{"formula": "magnesium cadmium zinc sulfide MgCdZnS3", "sg": "P6_3mc", "case": "(10-10) slab, 3.4 Å film", "xc": "DFT (r2SCAN)", "E_vac − E_VBM [eV]": 5.22}
{"formula": "Bi5SbS3Te6", "sg": "Cm", "case": "two-dimensional structure, 2 layers", "xc": "HISS+SOC", "remark": "doubtful", "E_vac − E_VBM [eV]": 5.10}
{"formula": "tantalum niobium oxide TaNbO5", "sg": "P2_1/m", "case": "(010) slab, 7.7 Å film", "xc": "HSE06@PBE", "E_vac − E_VBM [eV]": 7.69}
{"formula": "W5S7Se3", "case": "Te replacing S (site 3 of 7) in a sheet, 1 in 14", "xc": "HISS", "remark": "doubtful", "E_vac − E_VBM [eV]": 5.94}
{"formula": "K6AsBi(11-20) surface", "sg": "P-6m2", "case": "11.9 Å film", "xc": "WC", "E_vac − E_VBM [eV]": 1.75}
{"formula": "Ba2SrSn2Sb4", "sg": "C2/m", "case": "(010) surface, 5.3 Å film", "xc": "hybrid DFT (HSE06)", "remark": "doubtful: this k-mesh is coarse for a metal", "E_vac − E_VBM [eV]": 3.50}
{"formula": "scandium gallium nitride Sc4GaN5", "sg": "Immm", "case": "(010) slab, 6.7 Å film", "xc": "SCAN+rVV10", "E_vac − E_VBM [eV]": 4.00}
{"formula": "lanthanum yttrium oxide LaYO4", "sg": "Cm", "case": "(010) slab, 7.9 Å film", "xc": "r²SCAN+D3(BJ)", "E_vac − E_VBM [eV]": 4.14}
{"formula": "Li2O", "sg": "Pnma", "case": "(010) surface, 6.2 Å film", "xc": "optB88-vdW", "E_vac − E_VBM [eV]": 3.96}
{"formula": "chromium phosphorus tetrasulfide", "sg": "C2/m", "case": "two-dimensional structure, 2 layers", "xc": "DFT (LDA)", "E_vac − E_VBM [eV]": 5.62}
{"formula": "cesium lutetium silver fluoride Cs2LuAgF6", "sg": "Fm-3m", "case": "(110) slab, 9.7 Å film", "xc": "WC", "E_vac − E_VBM [eV]": 5.81}
{"formula": "InAlBP3(11-20) surface", "sg": "P3m1", "case": "7.4 Å film", "xc": "DFT (r2SCAN)", "E_vac − E_VBM [eV]": 5.43}
{"formula": "magnesium zinc selenide MgZnSe2", "sg": "Pmn2_1", "case": "(100) slab, 8.2 Å film", "xc": "DFT (r2SCAN)", "E_vac − E_VBM [eV]": 6.26}
{"formula": "Pb5S3Te2(010) surface", "sg": "R-3m", "case": "4.3 Å film", "xc": "DFT (LDA)", "E_vac − E_VBM [eV]": 4.95}
{"formula": "magnesium silver aluminum sulfide Mg2AgAlS4", "sg": "I-42m", "case": "(100) slab, 11.3 Å film", "xc": "HSE12s", "E_vac − E_VBM [eV]": 6.98}
{"formula": "MgI2", "sg": "P3m1", "case": "sheet, 4 layers", "xc": "HSEsol", "E_vac − E_VBM [eV]": 7.07}